First-principles data

compound, space group, functional, computed VBM–CBM gap [eV]
Ti6ZnTe2, "P-62m, No. 189", optB86b-vdW, 0.00